* Ir (Fm-3m), isolated [100] wire in vacuum, 1.23 nm in diameter,, 32 atoms per unit cell, T = 300 K, transport along the wire axis: PBEsol + non-self-consistent spin-orbit coupling on rescaled r2SCAN geometries (remark: not checked against measurements) ballistic conductance G<sub>b</sub> 13.1 G₀, ballistic conductance per unit cross-sectional area 0.861 ×10¹⁵ S/m², ballistic conductance per area normalized to the bulk value 0.442, conductivity relative to bulk at the same constant relaxation time 0.148